[r2SCAN-D4//ωB97X-D3(BJ)] complexed product pair [AlH(CH3)2···Si(CH3)(NH2)3] from the reaction of Al(CH3)3 with SiH(NH2)3 in the gas phase, singlet; second reactant: a molecular model of a hydride on nitride; surface modeled: silicon nitride (remark: not checked against measurements): ΔH(298 K) relative to separated reactants = -119.4 kJ mol⁻¹
[r2SCAN+rVV10] Hf0.5Zr0.5O2 in the antipolar Pbca structure with a cation-site Si doping level of 6.25%, clamped to the polar phase's (001) plane at -2% biaxial strain, in its own lowest orientation, one quasi-random Hf15Zr15Si2O64 cell: effective coordination of Si atoms = 4.7, average bond length of Si = 1.758 angstrom, effective coordination of Hf atoms = 6.7, average bond length of Hf = 2.124 angstrom, effective coordination of Zr atoms = 6.7, average bond length of Zr = 2.136 angstrom
[ωB97M-V without VV10//ωB97X-D3(BJ)] gaseous CuCl(py), name: chloro(pyridine)copper (remark: not checked against measurements): static isotropic electronic polarizability α_iso = 15.4 Å³
[RPBE//r2SCAN+rVV10] clean TiO2-terminated (001) surface of tetragonal SrTiO3, etch step *Ti + *OH + HBr(g) → *Ti-Br + H2O(g) (HBr turning OH into H2O, with its Br going to Ti; once the site has reacted with 1 HBr), 1.21 nm² cell (remark: not checked against measurements; the reference surface relaxed to a lower form): ΔE_r from isolated reactants to desorbed products = -0.19 eV, ΔE_rxn (separated reactants → adsorbed products, before desorption) = -0.68 eV, product desorption energy = 0.49 eV
[optB88-vdW//rev-vdW-DF2] Al(C2H5)2(EtCp) adsorbed on Al/Ni-terminated NiAl(110) (remark: the same calculation in rev-vdW-DF2 missed its lab check on binding energies; a bond is so stretched that an adsorbate may be little more than its pieces; some starts fell apart, so it may be short-lived): adsorption Gibbs free energy ΔG_ads(T, p) at T = 200 °C and p = 10 Pa, harmonic approximation = 0.13 eV, adsorption Gibbs free energy ΔG_ads(T, p) at T = 300 °C and p = 10 Pa, harmonic approximation = 0.44 eV, adsorption Gibbs free energy ΔG_ads(T, p) at T = 400 °C and p = 10 Pa, harmonic approximation = 0.74 eV
[B2GP-PLYP-D3(BJ)//ωB97X-D3(BJ)] cleavage of the Co(CO)2(NH3)–NO bond in gas-phase Co(CO)2(NO)(NH3) (remark: not checked against measurements; spin-contaminated): bond dissociation energy (BDE) at 0 K = 2.12 eV
[PBE0-D3(BJ)//ωB97X-D3(BJ)] gas-phase dissociative ionization e⁻ + BH3(NMe3) → BH2(NMe3) + H⁺ + 2 e⁻ (remark: not checked against measurements): thermochemical threshold at 0 K = 17.79 eV
[PBEsol] Ir(100) substrate with a pseudomorphic Rh coating (remark: the same calculation in r2SCAN+rVV10 missed its lab check on wetting): per-atom energy of deposited monolayer 1 relative to the unstrained bulk metal (negative if the film wets the substrate) = -0.29 eV, formation energy per atom of monolayer 2 relative to the unstrained bulk metal = 0.07 eV, formation energy per atom of monolayer 3 relative to the unstrained bulk metal = 0.01 eV, excess surface energy of the monolayer-covered substrate over the bare substrate, bulk-metal reference = -0.63 J/m2, binding energy per atom of the first monolayer relative to free atoms (positive = bound) = 6.96 eV, first-monolayer subsurface energy relative to the surface overlayer, per atom (negative if burial is favoured) = 0.30 eV